{"formula": "RhPtCuS4", "sg": "Imma, No. 74", "xc": "HSE06+SOC", "intrinsic charge-carrier density (ni, 900 K) [per cm³]": 1.7e+17}
{"formula": "Ca3SiO", "sg": "Pnma, No. 62", "xc": "r2SCAN+SOC", "remark": "The undoped crystal's own electrons and holes change the coefficient by 10 μV/K or more up to 10¹⁸ per cm³ at 600 K and up to 10¹⁹ at 900 K, and the second set's often at heavier doping and lower temperature too. Those values hang on the gap, and on giving electrons and holes the same relaxation time. r2SCAN usually makes a gap too narrow. HSE06 gives these bands a gap of 0.62 eV", "intrinsic charge-carrier density (ni, 300 K) [per cm³]": 8.7e+15, "intrinsic charge-carrier density (ni, 600 K) [per cm³]": 7.8e+17, "intrinsic charge-carrier density (ni, 900 K) [per cm³]": 5.1e+18}
{"formula": "eta-Ni3Ti", "sg": "P63/mmc, No. 194", "xc": "r2SCAN+SOC", "remark": "The undoped crystal's own electrons and holes change the coefficient by 10 μV/K or more up to 10²¹ per cm³ at 300 K, up to 10²¹ at 600 K and up to 10²¹ at 900 K, and the second set's often at heavier doping and lower temperature too. Those values, of which some even have their sign reversed, hang on the overlap, and on giving electrons and holes the same relaxation time. HSE06 gives these bands no gap", "intrinsic charge-carrier density (ni, 300 K) [per cm³]": 9.4e+20, "intrinsic charge-carrier density (ni, 600 K) [per cm³]": 1e+21, "intrinsic charge-carrier density (ni, 900 K) [per cm³]": 1.2e+21}
{"formula": "Mo3Sc2Si4", "sg": "Pnma, No. 62", "xc": "r2SCAN+SOC", "remark": "The undoped crystal's own electrons and holes change the coefficient by 10 μV/K or more up to 10²¹ per cm³ at 300 K, up to 10²¹ at 600 K and up to 10²¹ at 900 K, and the second set's often at heavier doping and lower temperature too. Those values, of which some even have their sign reversed, hang on the overlap, and on giving electrons and holes the same relaxation time. HSE06 gives these bands no gap", "intrinsic charge-carrier density (ni, 300 K) [per cm³]": 2.7e+20, "intrinsic charge-carrier density (ni, 600 K) [per cm³]": 6.1e+20, "intrinsic charge-carrier density (ni, 900 K) [per cm³]": 1e+21}
{"formula": "Rh2O3(II)", "xc": "r2SCAN+SOC", "remark": "The undoped crystal's own electrons and holes change the coefficient by 10 μV/K or more up to 10¹⁸ per cm³ at 600 K and up to 10¹⁹ at 900 K, and the second set's often at heavier doping and lower temperature too. Those values, of which some even have their sign reversed, hang on the gap, and on giving electrons and holes the same relaxation time. r2SCAN usually makes a gap too narrow. HSE06 gives these bands a gap of 2.53 eV", "intrinsic charge-carrier density (ni, 600 K) [per cm³]": 4.6e+16, "intrinsic charge-carrier density (ni, 900 K) [per cm³]": 2.4e+18}
{"formula": "Ga2CuAgO4", "sg": "P-6m2, No. 187", "xc": "r2SCAN+SOC", "remark": "The undoped crystal's own electrons and holes change the coefficient by 10 μV/K or more up to 10¹⁹ per cm³ at 600 K and up to 10²⁰ at 900 K, and the second set's often at heavier doping and lower temperature too. Those values, of which some even have their sign reversed, hang on the gap, and on giving electrons and holes the same relaxation time. r2SCAN usually makes a gap too narrow. HSE06 gives these bands a gap of 1.64 eV", "intrinsic charge-carrier density (ni, 600 K) [per cm³]": 6.4e+17, "intrinsic charge-carrier density (ni, 900 K) [per cm³]": 7.2e+18}
{"formula": "In3CuP2Te2", "sg": "P-4m2, No. 115", "xc": "r2SCAN+SOC", "remark": "The undoped crystal's own electrons and holes change the coefficient by 10 μV/K or more up to 10¹⁹ per cm³ at 600 K and up to 10¹⁹ at 900 K, and the second set's often at heavier doping and lower temperature too. Those values, of which some even have their sign reversed, hang on the gap, and on giving electrons and holes the same relaxation time. r2SCAN usually makes a gap too narrow. HSE06 gives these bands a gap of 0.66 eV", "intrinsic charge-carrier density (ni, 300 K) [per cm³]": 2e+16, "intrinsic charge-carrier density (ni, 600 K) [per cm³]": 6.9e+17, "intrinsic charge-carrier density (ni, 900 K) [per cm³]": 3.5e+18}
{"formula": "alpha-CaGe2", "xc": "r2SCAN+SOC", "remark": "The undoped crystal's own electrons and holes change the coefficient by 10 μV/K or more up to 10²⁰ per cm³ at 300 K, up to 10²⁰ at 600 K and up to 10²⁰ at 900 K, and the second set's often at heavier doping and lower temperature too. Those values, of which some even have their sign reversed, hang on the overlap, and on giving electrons and holes the same relaxation time. r2SCAN can close a real gap. HSE06 gives these bands no gap", "intrinsic charge-carrier density (ni, 300 K) [per cm³]": 2.2e+20, "intrinsic charge-carrier density (ni, 600 K) [per cm³]": 2.4e+20, "intrinsic charge-carrier density (ni, 900 K) [per cm³]": 2.8e+20}